Simulation summary

Task: estimate the PBEsol result for a Cd-on-In substitution (Cd_In) (site 3 of 5) in La₃In₈Pb [Pmmm] (with 6.25% cadmium) (remark: doubtful).
Answer: average DOS within approximately ±0.4 eV of the Fermi level 0.492 states/eV per atom

Task: estimate the PBE result for TiFe [Pm-3m].
Answer: average DOS within approximately ±0.4 eV of the Fermi level 0.379 states/eV per atom

Task: estimate the PBE result for PtNiSi₂ [Pmn2₁].
Answer: average DOS within approximately ±0.4 eV of the Fermi level 0.298 states/eV per atom

Task: estimate the PBE result for Si2GeC [P-4m2].
Answer: average DOS within approximately ±0.4 eV of the Fermi level 0.186 states/eV per atom and ω_max(Γ) of the simulation cell 603.6 cm-1

Task: estimate the r2SCAN+rVV10 result for Hf₂Ti₂NbC₂N₃ [Imm2].
Answer: average DOS within approximately ±0.4 eV of the Fermi level 0.331 states/eV per atom

Task: estimate the PBE result for a Ge-on-Si substitution (Ge_Si) in orthorhombic PtSi [Pnma] (with 25% germanium).
Answer: average DOS within approximately ±0.4 eV of the Fermi level 0.249 states/eV per atom

Q: What does PBE give for ReW3S6Se2 [P3m1] (remark: doubtful: the average over energy may be far from the value at the Fermi level itself, and can even change the other way)?
A: The average DOS within approximately ±0.4 eV of the Fermi level is 0.248 states/eV per atom.

Q: What does LDA give for ScTi₃N₄ [Cmmm]?
A: The average DOS within approximately ±0.4 eV of the Fermi level is 0.370 states/eV per atom.

Q: What does SCAN give for Cs at a substitutional site (Cs_Ac) in Ac [Fm-3m] (with 12.5% cesium)?
A: The average DOS within approximately ±0.4 eV of the Fermi level is 1.568 states/eV per atom.

Q: What does r2SCAN give for Te substituting for P in BaPtP [P213] (12.5% Te)?
A: The average DOS within approximately ±0.4 eV of the Fermi level is 0.385 states/eV per atom.

Task: estimate the PBE+D3 result for an As-on-Sb substitution (As_Sb) in AgSbI₄ [P3m1] (1 of 4 replaced) (remark: doubtful: the average over energy may be far from the value at the Fermi level itself, and can even change the other way).
Answer: average DOS within approximately ±0.4 eV of the Fermi level 0.479 states/eV per atom

Task: estimate the r2SCAN result for Ni₃RuSi₈ [Pm-3m] (remark: doubtful).
Answer: average DOS within approximately ±0.4 eV of the Fermi level 0.195 states/eV per atom

Q: What does rev-vdW-DF2 give for CrTaSe₄ [Pmn2₁]?
A: The average DOS within approximately ±0.4 eV of the Fermi level is 0.382 states/eV per atom, the spin polarization near EF is 13.65 % and the highest spin moment of any atom is 2.609 μ_B.

Task: estimate the PBE result for a Ga-on-Si substitution (Ga_Si) in Pt₂GeSi [Pmc2₁] (1 of 8 replaced).
Answer: average DOS within approximately ±0.4 eV of the Fermi level 0.259 states/eV per atom

Q: What does LDA give for V₂AlB₂ [Cmmm]?
A: The average DOS within approximately ±0.4 eV of the Fermi level is 0.920 states/eV per atom and the highest spin moment of any atom is 0.000 μ_B.

Task: estimate the SCAN result for a W-on-Zr substitution (W_Zr) in HfZrVN₃ [P3m1] (1 of 4 replaced) (remark: doubtful: the cells may differ in a second way, such as a distortion that only some of them made, so their differences needn't come from the stated change).
Answer: average DOS within approximately ±0.4 eV of the Fermi level 0.314 states/eV per atom

Task: estimate the PBEsol result for A15 Ti₃Sb.
Answer: average DOS within approximately ±0.4 eV of the Fermi level 1.483 states/eV per atom

Q: What does LDA give for a neutral Pd-on-Cu antisite defect (Pd_Cu) (site 1 of 3) in PdAu₄Cu₃Sn₄ [C2/m] (36-atom supercell)?
A: The average DOS within approximately ±0.4 eV of the Fermi level is 0.336 states/eV per atom.

Q: What does PBEsol give for Pb₂Si₂GeC₃ [Fmm2]?
A: The average DOS within approximately ±0.4 eV of the Fermi level is 0.293 states/eV per atom.

Q: What does rev-vdW-DF2 give for a Sb-on-Te substitution (Sb_Te) (next to 3 Mo) in NbMoTe₄ [P-6m2] (doped with 25% antimony and biaxially strained by +2.4% in the (0001) plane) (remark: doubtful)?
A: The average DOS within approximately ±0.4 eV of the Fermi level is 0.836 states/eV per atom.

Task: estimate the PBE result for Zr substituting for Hf (site 2 of 4) in Hf4N3 [R3m] (6.25% Zr) (remark: doubtful).
Answer: average DOS within approximately ±0.4 eV of the Fermi level 0.424 states/eV per atom

Task: estimate the r2SCAN+rVV10 result for a neutral vacancy on the Hf sublattice (V_Hf) in HfZrSe₂Te₂ [P3m1] (24-atom supercell) (remark: doubtful: the cell, or its vacuum, may be too small for this result).
Answer: average DOS within approximately ±0.4 eV of the Fermi level 0.206 states/eV per atom

Q: What does PBEsol give for Ga₂B₄N₃P₃ [Cm]?
A: The average DOS within approximately ±0.4 eV of the Fermi level is 0.059 states/eV per atom.

Q: What does WC give for Al at a substitutional site (Al_Au) in Au (1 of 27 replaced) (remark: doubtful)?
A: The average DOS within approximately ±0.4 eV of the Fermi level is 0.256 states/eV per atom.